First-principles data

According to r²SCAN+rVV10, SiH3Cl adsorbed on α-quartz SiO2(0001) with 9.7 geminal silanols per nm² (coverage 0.70 per nm², intact) has a shortest nonbonded distance from adsorbate Si to surface O of 3.16 Å, a largest change in Si-Cl bond length on adsorption of 0.011 Å and a largest change in Si-H bond length on adsorption of -0.001 Å.